First-principles data

an O vacancy near the interface of amorphous SiO2 on amorphous InGaZnO4 (model 2), 3.2 Å into the amorphous InGaZnO4 from interface 1 / DFT-HSE06 (remark: one site in one model; one charge is only metastable; the glass itself may hold the carrier; the defect moves or rebonds away from this site; an unsure charge correction; a lower structure may be missing; this method missed its lab check) / trap energy E_T − E_V for the +2/0 transition, with respect to the a-InGaZnO₄ valence band 3.11 eV
non-crystalline Ga-Zn oxide of metal composition Ga:Zn = 1:5, O atom (bonded to 4 Zn; 2.90 Å from the defect) at an O vacancy holding one H (charge +1; as H on metal; the missing O was bonded to 2 Ga and 1 Zn; nearest metals Ga at 1.7 Å, Zn at 2.0 Å, Ga at 2.9 Å, Zn at 3.1 Å and Ga at 3.4 Å) / HSE06 on r²SCAN geometries (remark: such values missed their lab check; a learned potential made the glass) / ¹⁷O quadrupole coupling C_Q (eQV_zz/h) 2.57 MHz
Ge, defect pair of interstitial O and Sb at a substitutional site, at the measured lattice, charge +1, C1 symmetry, local vibrational mode: the 2nd highest of 2 / DFT-r2SCAN / harmonic vibrational wavenumber 442 cm⁻¹ / harmonic mode frequency ω (64-site supercell, Brillouin zone sampled at one point) 439 cm⁻¹ / ¹⁸O-labelled mode wavenumber in the harmonic approximation (label replacing the ¹⁶O of the defect) 428 cm⁻¹
O₃ adsorbate on pristine zb ZnS(110), no passivation, coverage 0.82 per nm², reacted: split into 3 × O (on S and Zn), 2 O-O bonds opened / ωB97M-V//r²SCAN+rVV10 (remark: the same calculation in r2SCAN+rVV10 missed its lab check; other products may be lower) / adsorption energy of the reacted state relative to the gas-phase molecule (negative if exothermic) -7.22 eV